[PET-OMat-S+D3(BJ) (machine-learned potential)] mercury zinc selenide HgZnSe2 (#8), under 4 GPa pressure: cell volume per atom = 24.2 Å^3/atom
[DFT-PBEsol] BaCa2Bi2 intermetallic (#164): cell volume per atom = 39.4 Å^3/atom
[hybrid DFT (HSE06)] Ba4PdP (P2/m): cell volume per atom = 49.4 Å^3/atom
[SevenNet-0 (machine-learned potential)] calcium cobalt oxide Ca3CoO6 (#12): cell volume per atom = 12.5 Å^3/atom
[DFT-PBEsol] barium iridium nickel oxide Ba2IrNiO6 (#225), (001) plane strained biaxially by +2%: cell volume per atom = 12.9 Å^3/atom
[SG4] HfPd5Zn intermetallic (#123): cell volume per atom = 15.7 Å^3/atom
[DFT (r2SCAN)] Sn5GeSi3C3 (#8): cell volume per atom = 20.5 Å^3/atom
[r2SCAN+D3(BJ)] gallium tantalum oxide GaTaO4 (#109): cell volume per atom = 10.8 Å^3/atom